Simulation summary

With r²SCAN+rVV10, we obtain for SiTe3 (P-1) (no spin) an E_f of 0.0 eV per atom. With r²SCAN+rVV10, we obtain for Cr2TeO6 (P-31m) an E_f of -1.9 eV per atom. With r2SCAN, we obtain for GeTaO4 (Cmcm) an E_f of -2.4 eV per atom. With r²SCAN+rVV10, we obtain for Mo2PtCuS6 (P2/m) an E_f of -0.7 eV per atom. With r2SCAN, we obtain for CuMoSi2 (C2/m) an E_f of -0.3 eV per atom. Calculations on Al2ZnB2ON4 (P2_1) with r2SCAN yield an E_f of -1.5 eV per atom. Calculations on Ba2Sb2Te5 (Pnma) with r2SCAN yield an E_f of -1.0 eV per atom. With r²SCAN+rVV10, we obtain for Cu2TiO6Se (P-1) an E_f of -1.5 eV per atom. With r2SCAN, we obtain for boron trioxide (Imm2) an E_f of -2.5 eV per atom. When B2O3 (phase not stated) is measured, the formation enthalpy is -1272.8 kJ/mol (298 K, crystalline). Calculations on Cr6B (P4_2/nmc) with r2SCAN yield an E_f of -0.1 eV per atom. With r²SCAN+rVV10, we obtain for CuNiFeKrS4 (C2/m) an E_f of -0.4 eV per atom. With r2SCAN, we obtain for Zn2Cu2O3 (R-3m) an E_f of -1.0 eV per atom.